Computed values

bare bixbyite In2O3(111), etch step *InCl2 + HCl(g) → *InCl2-Cl + H (on 1 O) (HCl splitting its H-Cl bond; once the site has reacted with 2 HCl), 1.78 nm² cell
functional: r2SCAN+rVV10
remark: the reference surface relaxed to a lower form
In-Cl distance at the transition state (a bond that the reaction forms): 3.53 Å
Cl-H distance at the transition state (a bond that the reaction breaks): 1.32 Å